Relaxed structures from a DFT study of GaMe3 adsorbed on AlN(0001), with three F for every four top Al atoms

They can include metastable forms and reference structures, such as a clean host or a free molecule. Learned potentials proposed many of the starting structures, and made any amorphous part.

A slab (Al48C3F9GaH18N48), relaxed in r2SCAN+rVV10 with the first 57 atoms held:
127
Lattice="10.7517 0 0 -5.3759 9.3113 0 0 0 32" pbc="T T F"
H 1.787 0.009 5
H -0.885 1.552 5
H 1.787 3.095 5
H 7.163 3.113 5
H 4.49 4.655 5
H 1.787 6.216 5
H 7.163 6.198 5
H -0.885 7.759 5
H 1.787 9.302 5
N 7.169 0.002 6.022
N 4.48 1.552 6.022
N 9.854 1.552 6.023
N 1.793 3.105 6.023
N 7.169 3.102 6.022
N -0.896 4.656 6.022
N 4.478 4.656 6.023
N -3.583 6.209 6.022
N 1.793 6.206 6.023
N -0.898 7.759 6.023
N 4.48 7.759 6.022
N -3.583 9.309 6.023
Al 3.621 0.064 6.586
Al 0.896 1.552 6.617
Al 6.199 1.552 6.586
Al 3.621 3.04 6.586
Al -1.755 3.167 6.586
Al 0.823 4.655 6.586
Al 6.272 4.656 6.617
Al -1.755 6.144 6.586
Al 3.621 6.271 6.586
Al 0.896 7.759 6.617
Al 6.199 7.759 6.586
Al 3.621 9.248 6.586
N 3.584 0 8.481
N 8.96 0 8.481
N 0.896 1.552 8.481
N 6.272 1.552 8.481
N -1.792 3.104 8.481
N 3.584 3.104 8.481
N 0.896 4.656 8.481
N 6.272 4.656 8.481
N -1.792 6.207 8.481
N 3.584 6.207 8.481
N -4.48 7.759 8.481
N 0.896 7.759 8.481
Al 1.792 0 9.069
Al 7.168 0 9.069
Al -0.896 1.552 9.069
Al 4.48 1.552 9.069
Al 1.792 3.104 9.069
Al 7.168 3.104 9.069
Al -0.896 4.656 9.069
Al 4.48 4.656 9.069
Al -3.584 6.207 9.069
Al 1.792 6.207 9.069
Al -0.896 7.759 9.069
Al 4.48 7.759 9.069
N 4.486 1.557 10.947
N 1.79 3.105 10.947
N 7.171 3.104 10.948
N 4.484 4.658 10.948
N -0.892 7.754 10.943
N 4.476 7.759 10.944
N 1.788 9.31 10.95
N 1.79 0.006 10.968
N 9.849 1.559 10.953
N -0.895 4.649 10.954
N 1.792 6.208 10.951
N 7.169 6.196 10.953
Al 3.612 0.003 11.534
Al 6.258 7.741 11.526
Al 0.879 1.577 11.55
Al 6.279 1.558 11.582
Al 3.586 3.109 11.572
Al 8.95 3.108 11.592
Al 6.269 4.636 11.578
Al 0.897 4.659 11.576
Al -1.781 6.199 11.56
Al 3.584 6.207 11.579
Al 0.899 7.758 11.576
Al 3.579 9.31 11.572
N 3.589 0.001 13.425
N 0.886 1.55 13.444
N 3.581 3.112 13.44
N -1.782 6.194 13.443
N -4.469 7.753 13.42
N 0.882 7.758 13.442
N 3.584 9.307 13.44
N 6.276 1.567 13.457
N -1.798 3.114 13.491
N 6.277 4.644 13.454
N 0.892 4.651 13.458
N 3.593 6.219 13.453
Al 1.796 0.002 13.75
Al 7.168 6.199 13.969
Al 9.838 1.532 14.086
Al 4.478 1.568 14.069
Al 1.811 3.108 14.08
Al 7.162 3.107 14.145
Al -0.885 4.656 14.058
Al 4.472 4.662 14.085
Al 1.803 6.218 14.07
Al -0.893 7.763 14.073
Al 4.473 7.767 14.093
Al 1.787 9.299 14.056
F 7.161 0.022 15.717
F 4.418 1.493 15.721
F -0.914 1.637 15.747
F 1.72 3.016 15.733
F 4.571 4.649 15.74
F -3.549 6.147 15.687
F 1.749 6.213 15.727
F -1.089 7.709 15.723
F 4.72 7.864 15.725
H 6.876 1.916 15.885
H -0.302 3.758 15.875
H -0.26 5.61 15.907
C 7.06 2.956 16.221
C -0.803 4.693 16.187
H 6.112 3.195 16.706
Ga -2.716 4.727 16.775
H 7.788 2.596 16.97
H -0.401 4.662 17.21
C 7.43 5.243 18.527
H 6.347 5.362 18.501
H -2.869 6.192 18.812
H 7.688 4.489 19.271

A slab (Al48C3F9GaH18N48), relaxed in r2SCAN+rVV10 with the first 57 atoms held:
127
Lattice="10.7517 0 0 -5.3759 9.3113 0 0 0 32" pbc="T T F"
H 1.787 0.009 5
H -0.885 1.552 5
H 1.787 3.095 5
H 7.163 3.113 5
H 4.49 4.655 5
H 1.787 6.216 5
H 7.163 6.198 5
H -0.885 7.759 5
H 1.787 9.302 5
N 7.169 0.002 6.022
N 4.48 1.552 6.022
N 9.854 1.552 6.023
N 1.793 3.105 6.023
N 7.169 3.102 6.022
N -0.896 4.656 6.022
N 4.478 4.656 6.023
N -3.583 6.209 6.022
N 1.793 6.206 6.023
N -0.898 7.759 6.023
N 4.48 7.759 6.022
N -3.583 9.309 6.023
Al 3.621 0.064 6.586
Al 0.896 1.552 6.617
Al 6.199 1.552 6.586
Al 3.621 3.04 6.586
Al -1.755 3.167 6.586
Al 0.823 4.655 6.586
Al 6.272 4.656 6.617
Al -1.755 6.144 6.586
Al 3.621 6.271 6.586
Al 0.896 7.759 6.617
Al 6.199 7.759 6.586
Al 3.621 9.248 6.586
N 3.584 0 8.481
N 8.96 0 8.481
N 0.896 1.552 8.481
N 6.272 1.552 8.481
N -1.792 3.104 8.481
N 3.584 3.104 8.481
N 0.896 4.656 8.481
N 6.272 4.656 8.481
N -1.792 6.207 8.481
N 3.584 6.207 8.481
N -4.48 7.759 8.481
N 0.896 7.759 8.481
Al 1.792 0 9.069
Al 7.168 0 9.069
Al -0.896 1.552 9.069
Al 4.48 1.552 9.069
Al 1.792 3.104 9.069
Al 7.168 3.104 9.069
Al -0.896 4.656 9.069
Al 4.48 4.656 9.069
Al -3.584 6.207 9.069
Al 1.792 6.207 9.069
Al -0.896 7.759 9.069
Al 4.48 7.759 9.069
N 1.79 0.001 10.949
N 7.168 0.001 10.943
N 4.478 1.548 10.948
N 1.79 3.098 10.944
N -0.901 4.653 10.95
N 4.486 4.651 10.943
N -0.896 7.761 10.948
N 4.485 7.76 10.943
N -0.894 1.559 10.955
N 7.169 3.107 10.956
N 1.79 6.21 10.976
N 7.168 6.206 10.951
Al 0.879 4.631 11.55
Al 3.613 6.206 11.541
Al 3.578 0 11.583
Al 0.902 1.547 11.575
Al 6.266 1.551 11.557
Al -1.792 3.111 11.579
Al 3.584 3.099 11.572
Al 6.271 4.661 11.568
Al -1.791 6.207 11.584
Al -4.476 7.761 11.581
Al 0.882 7.784 11.551
Al 3.588 9.309 11.559
N 8.968 -0.001 13.427
N 6.275 1.549 13.435
N 0.893 1.558 13.446
N 3.58 3.099 13.439
N 0.892 4.652 13.443
N 6.266 4.651 13.447
N 3.595 6.2 13.432
N 0.907 7.773 13.448
N 8.949 3.112 13.489
N -1.787 6.21 13.451
N 6.265 7.755 13.455
N -1.794 9.306 13.457
Al 1.8 6.207 13.738
Al -0.887 1.537 13.999
Al 7.143 3.103 13.963
Al 7.19 0.006 14.069
Al 4.466 1.546 14.077
Al 1.805 3.092 14.08
Al 4.472 4.637 14.085
Al -3.582 6.221 14.066
Al -0.907 7.763 14.095
Al 4.484 7.763 14.091
Al -3.587 9.308 14.095
Al -0.894 4.686 14.165
F 1.718 0.03 15.744
F 7.255 0.132 15.731
F 4.6 1.602 15.728
F 9.788 1.58 15.734
F 1.734 3.179 15.737
F 4.494 4.659 15.739
F 7.216 6.066 15.726
F -0.747 7.683 15.742
F 4.311 7.748 15.735
H 6.784 2.187 15.798
H 7.243 4.062 15.829
C -0.745 4.699 16.143
C 7.189 3.073 16.314
H -0.258 3.792 16.545
H -0.015 5.454 16.46
H -1.655 5.01 16.665
H 6.388 3.255 17.035
Ga 8.88 2.587 17.142
H 0.124 1.929 18.444
C -0.919 2.084 18.72
H 9.421 1.149 19.099
H -0.992 2.852 19.488

A slab (Al48C3F9GaH18N48), relaxed in r2SCAN+rVV10 with the first 57 atoms held:
127
Lattice="10.7517 0 0 -5.3759 9.3113 0 0 0 32" pbc="T T F"
H 1.787 0.009 5
H -0.885 1.552 5
H 1.787 3.095 5
H 7.163 3.113 5
H 4.49 4.655 5
H 1.787 6.216 5
H 7.163 6.198 5
H -0.885 7.759 5
H 1.787 9.302 5
N 7.169 0.002 6.022
N 4.48 1.552 6.022
N 9.854 1.552 6.023
N 1.793 3.105 6.023
N 7.169 3.102 6.022
N -0.896 4.656 6.022
N 4.478 4.656 6.023
N -3.583 6.209 6.022
N 1.793 6.206 6.023
N -0.898 7.759 6.023
N 4.48 7.759 6.022
N -3.583 9.309 6.023
Al 3.621 0.064 6.586
Al 0.896 1.552 6.617
Al 6.199 1.552 6.586
Al 3.621 3.04 6.586
Al -1.755 3.167 6.586
Al 0.823 4.655 6.586
Al 6.272 4.656 6.617
Al -1.755 6.144 6.586
Al 3.621 6.271 6.586
Al 0.896 7.759 6.617
Al 6.199 7.759 6.586
Al 3.621 9.248 6.586
N 3.584 0 8.481
N 8.96 0 8.481
N 0.896 1.552 8.481
N 6.272 1.552 8.481
N -1.792 3.104 8.481
N 3.584 3.104 8.481
N 0.896 4.656 8.481
N 6.272 4.656 8.481
N -1.792 6.207 8.481
N 3.584 6.207 8.481
N -4.48 7.759 8.481
N 0.896 7.759 8.481
Al 1.792 0 9.069
Al 7.168 0 9.069
Al -0.896 1.552 9.069
Al 4.48 1.552 9.069
Al 1.792 3.104 9.069
Al 7.168 3.104 9.069
Al -0.896 4.656 9.069
Al 4.48 4.656 9.069
Al -3.584 6.207 9.069
Al 1.792 6.207 9.069
Al -0.896 7.759 9.069
Al 4.48 7.759 9.069
N 1.789 0.005 10.95
N 7.17 0 10.946
N 4.482 1.548 10.947
N 1.79 3.095 10.942
N -0.903 4.657 10.944
N 4.49 4.654 10.948
N -0.898 7.76 10.948
N 4.481 7.762 10.946
N -0.891 1.555 10.954
N 7.17 3.105 10.956
N 1.79 6.212 10.971
N 7.165 6.204 10.955
Al 0.878 4.63 11.539
Al 3.606 6.21 11.536
Al 3.578 0.001 11.577
Al 8.965 0.003 11.579
Al 0.897 1.549 11.594
Al 6.271 1.548 11.562
Al -1.783 3.107 11.58
Al 3.582 3.096 11.557
Al 6.279 4.653 11.567
Al -1.79 6.207 11.583
Al -4.479 7.767 11.571
Al 0.881 7.784 11.553
N 3.584 0.004 13.448
N 6.279 1.547 13.442
N 3.588 3.105 13.422
N 0.889 4.649 13.416
N 3.586 6.194 13.437
N 0.895 7.765 13.448
N 6.262 7.758 13.444
N 3.591 9.304 13.449
N 0.901 1.564 13.472
N -1.79 3.115 13.465
N 6.274 4.641 13.468
N -1.803 6.216 13.457
Al 1.781 6.199 13.743
Al 7.18 3.08 13.972
Al 4.465 4.634 14.017
Al -3.585 6.229 14.017
Al 1.792 0.003 14.095
Al 7.186 0.001 14.091
Al -0.89 1.546 14.093
Al 4.469 1.546 14.061
Al 1.804 3.109 14.08
Al -0.912 7.771 14.097
Al 4.482 7.77 14.092
Al -0.885 4.68 14.173
F 7.147 0.031 15.744
F 9.745 1.592 15.746
F 4.559 1.716 15.714
F 1.924 3.366 15.714
F 4.587 4.719 15.741
F 7.018 6.116 15.742
F 4.406 7.571 15.739
F -0.858 7.742 15.747
F -3.607 9.239 15.743
H 6.336 2.567 15.815
H 8.006 3.523 15.809
C -0.723 4.778 16.122
C 7.073 3.222 16.315
H 0.172 5.364 16.367
H -0.575 3.804 16.592
H -1.537 5.31 16.619
Ga 6.145 4.813 16.983
H 7.466 2.539 17.071
H 5.165 6.78 18.078
C 5.568 5.849 18.477
H 4.795 5.319 19.031
H 6.404 6.065 19.14

A slab (Al48F9H9N48), relaxed in r2SCAN+rVV10 with the first 57 atoms held:
114
Lattice="10.7517 0 0 -5.3759 9.3113 0 0 0 28" pbc="T T F"
H 1.787 0.009 5
H -0.885 1.552 5
H 1.787 3.095 5
H 7.163 3.113 5
H 4.49 4.655 5
H 1.787 6.216 5
H 7.163 6.198 5
H -0.885 7.759 5
H 1.787 9.302 5
N 7.169 0.002 6.022
N 4.48 1.552 6.022
N 9.854 1.552 6.023
N 1.793 3.105 6.023
N 7.169 3.102 6.022
N -0.896 4.656 6.022
N 4.478 4.656 6.023
N -3.583 6.209 6.022
N 1.793 6.206 6.023
N -0.898 7.759 6.023
N 4.48 7.759 6.022
N -3.583 9.309 6.023
Al 3.621 0.064 6.586
Al 0.896 1.552 6.617
Al 6.199 1.552 6.586
Al 3.621 3.04 6.586
Al -1.755 3.167 6.586
Al 0.823 4.655 6.586
Al 6.272 4.656 6.617
Al -1.755 6.144 6.586
Al 3.621 6.271 6.586
Al 0.896 7.759 6.617
Al 6.199 7.759 6.586
Al 3.621 9.248 6.586
N 3.584 0 8.481
N 8.96 0 8.481
N 0.896 1.552 8.481
N 6.272 1.552 8.481
N -1.792 3.104 8.481
N 3.584 3.104 8.481
N 0.896 4.656 8.481
N 6.272 4.656 8.481
N -1.792 6.207 8.481
N 3.584 6.207 8.481
N -4.48 7.759 8.481
N 0.896 7.759 8.481
Al 1.792 0 9.069
Al 7.168 0 9.069
Al -0.896 1.552 9.069
Al 4.48 1.552 9.069
Al 1.792 3.104 9.069
Al 7.168 3.104 9.069
Al -0.896 4.656 9.069
Al 4.48 4.656 9.069
Al -3.584 6.207 9.069
Al 1.792 6.207 9.069
Al -0.896 7.759 9.069
Al 4.48 7.759 9.069
N -0.888 4.64 10.91
N 7.157 6.205 10.918
N -0.885 7.775 10.91
N 7.17 0.015 10.958
N -0.879 1.542 10.958
N 4.495 1.562 10.959
N 1.795 3.083 10.956
N 7.17 3.121 10.973
N 4.468 4.67 10.969
N 1.774 6.211 10.964
N 4.465 7.745 10.971
N -3.582 9.299 10.973
Al 3.612 -0.001 11.548
Al -1.765 3.105 11.549
Al -1.783 6.207 11.459
Al 0.904 1.54 11.598
Al 6.281 1.564 11.592
Al 3.587 3.107 11.592
Al 0.882 4.634 11.553
Al 6.26 4.687 11.574
Al 3.549 6.208 11.623
Al 6.261 7.727 11.568
Al 0.882 7.781 11.563
Al 3.587 9.308 11.593
N -1.758 6.208 13.254
N -1.744 3.112 13.429
N 0.847 4.596 13.42
N 0.844 7.818 13.431
N -1.745 9.304 13.427
N 0.932 1.489 13.52
N 6.309 1.617 13.517
N 3.59 3.107 13.469
N 6.269 4.723 13.463
N 6.272 7.692 13.46
N 3.589 9.309 13.47
N 3.466 6.207 13.557
Al 7.225 3.202 13.891
Al -3.528 9.215 13.886
Al 1.591 6.205 13.995
Al 7.174 0.006 14.096
Al 9.859 1.542 14.1
Al 4.485 1.562 14.097
Al 1.798 3.1 14.093
Al -0.956 4.744 14.07
Al 4.462 4.665 14.119
Al -3.414 6.207 14.111
Al -0.962 7.673 14.071
Al 4.463 7.75 14.117
F -2.509 4.851 15.247
F 0.002 6.193 15.221
F -2.499 7.561 15.251
F 4.363 1.349 15.737
F -1.013 1.754 15.74
F 1.715 3.331 15.734
F 1.716 9.102 15.739
F 4.706 4.622 15.758
F 4.71 7.791 15.756

The free adsorbate (C3GaH9), relaxed in r2SCAN+rVV10:
13
C3GaH9
Ga 0.003 -0.004 0.004
C -1.046 -1.532 -0.632
H -2.042 -1.581 -0.192
H -0.522 -2.463 -0.396
H -1.147 -1.501 -1.719
C 1.774 0.356 -0.756
H 1.754 1.307 -1.296
H 2.109 -0.418 -1.445
H 2.518 0.466 0.036
C -0.725 1.172 1.393
H -1.038 0.588 2.261
H -0.018 1.934 1.723
H -1.62 1.676 1.019

A slab (Al48F9H9N48), relaxed in r2SCAN+rVV10 with the first 57 atoms held:
114
Lattice="10.7517 0 0 -5.3759 9.3113 0 0 0 28" pbc="T T F"
H 1.787 0.009 5
H -0.885 1.552 5
H 1.787 3.095 5
H 7.163 3.113 5
H 4.49 4.655 5
H 1.787 6.216 5
H 7.163 6.198 5
H -0.885 7.759 5
H 1.787 9.302 5
N 7.169 0.002 6.022
N 4.48 1.552 6.022
N 9.854 1.552 6.023
N 1.793 3.105 6.023
N 7.169 3.102 6.022
N -0.896 4.656 6.022
N 4.478 4.656 6.023
N -3.583 6.209 6.022
N 1.793 6.206 6.023
N -0.898 7.759 6.023
N 4.48 7.759 6.022
N -3.583 9.309 6.023
Al 3.621 0.064 6.586
Al 0.896 1.552 6.617
Al 6.199 1.552 6.586
Al 3.621 3.04 6.586
Al -1.755 3.167 6.586
Al 0.823 4.655 6.586
Al 6.272 4.656 6.617
Al -1.755 6.144 6.586
Al 3.621 6.271 6.586
Al 0.896 7.759 6.617
Al 6.199 7.759 6.586
Al 3.621 9.248 6.586
N 3.584 0 8.481
N 8.96 0 8.481
N 0.896 1.552 8.481
N 6.272 1.552 8.481
N -1.792 3.104 8.481
N 3.584 3.104 8.481
N 0.896 4.656 8.481
N 6.272 4.656 8.481
N -1.792 6.207 8.481
N 3.584 6.207 8.481
N -4.48 7.759 8.481
N 0.896 7.759 8.481
Al 1.792 0 9.069
Al 7.168 0 9.069
Al -0.896 1.552 9.069
Al 4.48 1.552 9.069
Al 1.792 3.104 9.069
Al 7.168 3.104 9.069
Al -0.896 4.656 9.069
Al 4.48 4.656 9.069
Al -3.584 6.207 9.069
Al 1.792 6.207 9.069
Al -0.896 7.759 9.069
Al 4.48 7.759 9.069
N -0.891 4.647 10.919
N 7.149 6.203 10.91
N -0.883 7.773 10.91
N 7.168 0.014 10.958
N -0.873 1.546 10.97
N 4.493 1.564 10.958
N 1.785 3.08 10.969
N 7.178 3.116 10.973
N 4.467 4.663 10.958
N 1.776 6.205 10.973
N 4.463 7.754 10.959
N -3.577 9.298 10.964
Al -1.796 6.214 11.459
Al 8.962 0.003 11.593
Al 0.914 1.521 11.63
Al 6.278 1.564 11.591
Al -1.758 3.11 11.568
Al 3.58 3.104 11.592
Al 0.874 4.629 11.567
Al 6.259 4.679 11.555
Al 3.57 6.209 11.591
Al 6.261 7.736 11.555
Al 0.881 7.782 11.557
Al -1.766 9.31 11.553
N -1.81 6.238 13.254
N 6.253 4.699 13.432
N 6.248 7.685 13.425
N 0.865 7.796 13.435
N -1.716 9.296 13.42
N 8.959 0.007 13.47
N 6.309 1.615 13.515
N -1.733 3.137 13.46
N 3.578 3.107 13.469
N 0.839 4.62 13.459
N 3.511 6.207 13.515
N 0.955 1.45 13.562
Al 7.224 3.199 13.887
Al 1.682 6.206 13.887
Al -3.482 9.137 13.995
Al 7.175 0.01 14.101
Al -0.88 1.542 14.12
Al 4.48 1.558 14.09
Al 1.792 3.085 14.119
Al 4.468 4.654 14.1
Al -0.98 4.804 14.111
Al -3.477 6.194 14.071
Al -0.943 7.662 14.074
Al 4.474 7.762 14.092
F -2.611 4.918 15.25
F -2.683 7.768 15.222
F -0.269 6.262 15.25
F 4.326 1.372 15.731
F 4.706 4.655 15.74
F 4.707 7.8 15.734
F 1.679 9.119 15.742
F 9.71 1.735 15.758
F 1.706 3.323 15.758
